Calculated properties

Within MACE-MPA-0 (machine-learned potential), tetragonal Si (I4/mmm) (starting from the Immm structure) is found to have an E − E(diamond structure) of 464.8 meV atom⁻¹.